Task: estimate the HSE06 + spin-orbit coupling result for n-type conduction in orthorhombic LaInTe2 (space group Amm2, No. 38).
Answer: S (600 K, doping 1e+18 cm⁻³) -374 uV/K, S (600 K, doping 1e+19 cm⁻³) -321 uV/K, S (600 K, doping 1e+20 cm⁻³) -149 uV/K and S (600 K, doping 1e+21 cm⁻³) -62 uV/K

Q: What does r2SCAN give for orthorhombic Zr2Se (space group Pnnm, No. 58) (at 600 K)?
A: The 50% thermal conductivity accumulation frequency is 69 cm⁻¹ and the 90% thermal conductivity accumulation frequency is 143 cm⁻¹.

Task: estimate the r²SCAN+U result for monoclinic BaCo3(P2O7)2 (space group P21/c, No. 14).
Answer: root mean square displacement (RMSD) of Ba along the crystallographic a axis at 298 K 0.082 Å, u_rms(Ba) along b at 298 K 0.107 Å, root-mean-square displacement of barium along the c axis at 298 K 0.081 Å, root mean square displacement (RMSD) of Co along the crystallographic a axis at 298 K 0.077 Å, u_rms(Co) along b at 298 K 0.089 Å and root-mean-square displacement of cobalt along the c axis at 298 K 0.075 Å

Q: What does r²SCAN+rVV10 give for orthorhombic C8H5KO4 (space group Pca21, No. 29)?
A: The vibrational Helmholtz free energy at 50 K is 180 meV atom⁻¹, the vibrational Helmholtz free energy at 100 K is 178 meV atom⁻¹, the vibrational Helmholtz free energy at 200 K is 172 meV atom⁻¹, the vibrational Helmholtz free energy at 298 K is 161 meV atom⁻¹, the vibrational Helmholtz free energy at 600 K is 106 meV atom⁻¹ and the vibrational Helmholtz free energy at 1000 K is -5 meV atom⁻¹.

Task: estimate the r²SCAN+rVV10 result for orthorhombic Ba2InGaS5 (space group Cmc21, No. 36) (at 300 K).
Answer: phonon thermal conductivity in the a direction inside one 100 nm grain 1.1 W m-1 K-1, b-axis lattice thermal conductivity of a single 100 nm grain 0.45 W m-1 K-1 and grain-interior phonon thermal conductivity parallel to c at 100 nm grain size 0.63 W m-1 K-1

Task: estimate the HSE06 + spin-orbit coupling result for holes in ZnRh2O4 (space group Fd-3m).
Answer: S (300 K, doping 1e+18 cm⁻³) 758 uV/K, S (300 K, doping 1e+19 cm⁻³) 560 uV/K, S (300 K, doping 1e+20 cm⁻³) 363 uV/K and S (300 K, doping 1e+21 cm⁻³) 177 uV/K

Task: estimate the r²SCAN + spin-orbit coupling result for n-type conduction in rhombohedral CuGeAsS (space group R3m, No. 160) (remark: The undoped crystal's own electrons and holes change the coefficient by 10 μV/K or more up to 10¹⁹ per cm³ at 300 K, up to 10²⁰ at 600 K and up to 10²⁰ at 900 K, and the second set's often at heavier doping and lower temperature too. Those values hang on the overlap, and on giving electrons and holes the same relaxation time. r2SCAN can close a real gap. HSE06 gives these bands a gap of 0.40 eV).
Answer: (PF/τ)_max (300 K, abs(S) ≥ 100 μV/K) 10 ×10¹⁰ W/(m K² s), (PF/τ)_max (600 K, abs(S) ≥ 100 μV/K) 30 ×10¹⁰ W/(m K² s) and (PF/τ)_max (900 K, abs(S) ≥ 100 μV/K) 58 ×10¹⁰ W/(m K² s)

Task: estimate the r²SCAN + spin-orbit coupling result for free holes in rhombohedral KTmS2 (space group R-3m, No. 166).
Answer: S (900 K, doping 1e+18 cm⁻³) 704 uV/K, S (900 K, doping 1e+19 cm⁻³) 506 uV/K, S (900 K, doping 1e+20 cm⁻³) 313 uV/K and S (900 K, doping 1e+21 cm⁻³) 148 uV/K

Q: What does r²SCAN+rVV10 give for tetragonal Hg4TeSe2S (space group I-42m, No. 121)?
A: The pressure coefficient of the highest-frequency mode is 9.3 cm-1/GPa, the Grüneisen constant of the highest-frequency vibration is 2.00, the minimum mode Grüneisen parameter for frequencies at or above 50 cm-1 is 1.2 and the bulk modulus B is 53 GPa.

Q: What does r²SCAN+rVV10 give for AgMg2InSe4 (space group Cm)?
A: The specific heat cv at 298 K is 0.320 J g⁻¹ K⁻¹.

Q: What does r2SCAN give for monoclinic CuGaSeS (space group Cc, No. 9) (at 300 K)?
A: The lattice thermal conductivity along the a axis is 7.5 W m-1 K-1, the κ_lat (b axis) is 6.5 W m-1 K-1 and the κ_lat (c axis) is 8.0 W m-1 K-1.

Q: What does r2SCAN give for tetragonal La2ZnTi2O8 (space group P-4m2, No. 115)?
A: The single-axis rms displacement u_rms (La, 0 K) is 0.032 Å, the single-axis rms displacement u_rms (Zn, 0 K) is 0.045 Å, the single-axis rms displacement u_rms (Ti, 0 K) is 0.038 Å and the single-axis rms displacement u_rms (O, 0 K) is 0.058 Å.

Q: What does r2SCAN give for orthorhombic zinc tantalate (space group Imm2, No. 44)?
A: The zinc phonon band centre is 168 cm⁻¹, the tantalum phonon band centre is 177 cm⁻¹ and the oxygen phonon band centre is 447 cm⁻¹.

Q: What does r2SCAN give for tetragonal Ba2Nb5O9 (space group P4/mmm, No. 123)?
A: The ∂Pa/∂T at constant strain at 300 K is 4.3 MPa/K, the b-axis thermal pressure coefficient at 300 K is 4.3 MPa/K and the thermal pressure slope ∂Pth/∂T along c at 300 K is 3.7 MPa/K.

Task: estimate the r2SCAN result for Ba3ZnIrO6 (space group C2/c).
Answer: root mean square displacement (RMSD) of Ba along the crystallographic a axis at 298 K 0.085 Å, u_rms(Ba) along b at 298 K 0.093 Å, root-mean-square displacement of barium along the c axis at 298 K 0.089 Å, root mean square displacement (RMSD) of Zn along the crystallographic a axis at 298 K 0.075 Å, u_rms(Zn) along b at 298 K 0.126 Å and root-mean-square displacement of zinc along the c axis at 298 K 0.143 Å

Task: estimate the r2SCAN result for rhombohedral Sr3YIrO6 (space group R-3c, No. 167).
Answer: mean Sr on-site force constant 117 N/m, mean Y on-site force constant 289 N/m, mean Ir on-site force constant 544 N/m and mean O on-site force constant 159 N/m

Task: estimate the r2SCAN result for CdZnSe2 (space group Cm).
Answer: refractive index n for polarisation along θ = 86° from z, φ = 0° from x 2.544, refractive index nb (E ∥ b) 2.545 and refractive index n for polarisation along θ = 4° from z, φ = 180° from x 2.562

Task: estimate the r²SCAN + spin-orbit coupling result for n-type conduction in orthorhombic scandium(III) telluride (space group Fddd, No. 70) (remark: The undoped crystal's own electrons and holes change the coefficient by 10 μV/K or more up to 10²⁰ per cm³ at 300 K, up to 10²⁰ at 600 K and up to 10²⁰ at 900 K, and the second set's often at heavier doping and lower temperature too. Those values hang on the overlap, and on giving electrons and holes the same relaxation time. r2SCAN can close a real gap. HSE06 gives these bands a gap of 0.26 eV).
Answer: peak thermoelectric power factor per relaxation time at 300 K 11 ×10¹⁰ W/(m K² s), peak thermoelectric power factor per relaxation time at 600 K 25 ×10¹⁰ W/(m K² s) and peak thermoelectric power factor per relaxation time at 900 K 38 ×10¹⁰ W/(m K² s)

Task: estimate the r²SCAN + spin-orbit coupling result for n-type conduction in trigonal Sr3ZnSb2O9 (space group P-3m1, No. 164).
Answer: S (900 K, doping 1e+18 cm⁻³) -456 uV/K, S (900 K, doping 1e+19 cm⁻³) -262 uV/K and S (900 K, doping 1e+20 cm⁻³) -101 uV/K

Task: estimate the r2SCAN result for SrGd2O4 (space group Fd-3m) (at 600 K).
Answer: κL 5.7 W m-1 K-1, phonon thermal conductivity of the isotopically pure crystal 5.7 W m-1 K-1, lattice thermal conductivity at a grain size of 100 nm 3.4 W m-1 K-1, lattice thermal diffusivity 2.5 mm²/s, CV per unit volume 2.28 MJ/(m³ K) and heat-capacity-weighted anharmonic linewidth-to-frequency ratio in percent 4.5

Q: What does r²SCAN+rVV10 give for Rb6MgS4 (space group P63mc)?
A: The single-axis rms displacement u_rms (Rb, 298 K) is 0.156 Å, the single-axis rms displacement u_rms (Mg, 298 K) is 0.119 Å and the single-axis rms displacement u_rms (S, 298 K) is 0.134 Å.

Q: What does r2SCAN give for monoclinic Sr2Pd3O8 (space group C2/m, No. 12) (at 300 K)?
A: The median free path of the heat carriers is 75 nm, the κ-weighted median phonon speed is 2.8 km/s and the median heat-carrier lifetime is 22 ps.

Task: estimate the r²SCAN+rVV10 result for tetragonal MgCdSn2As4 (space group I-4, No. 82).
Answer: root-mean-square displacement of arsenic along the c axis at 298 K 0.111 Å and root mean square atomic displacement (As, ⊥ c, 298 K) 0.108 Å

Task: estimate the r²SCAN + spin-orbit coupling result for free holes in hexagonal Pt9Cu3B5 (space group P-62m, No. 189) (remark: The undoped crystal's own electrons and holes change the coefficient by 10 μV/K or more up to 10²¹ per cm³ at 300 K, up to 10²¹ at 600 K and up to 10²¹ at 900 K, and the second set's often at heavier doping and lower temperature too. Those values, of which some even have their sign reversed, hang on the overlap, and on giving electrons and holes the same relaxation time. r2SCAN can close a real gap. HSE06 gives these bands no gap).
Answer: S (300 K, doping 1e+18 cm⁻³) -12 uV/K, S (300 K, doping 1e+19 cm⁻³) -12 uV/K, S (300 K, doping 1e+20 cm⁻³) -11 uV/K and S (300 K, doping 1e+21 cm⁻³) -10 uV/K